Calculated properties

Compound	Space group	System	Method	Remark	Result
CdSe	Fm-3m	started as Pnma	r²SCAN+D4	-	E − E_rocksalt 0.21 meV/atom
ordered In₀.₇₅Ga₀.₂₅Te₀.₅Se₀.₅	P3m1	+1.6% uniaxial strain along [11-20]	HSEsol	doubtful: the gap is so narrow that the bands may be crossed or inverted	calculated direct band gap 0.105 eV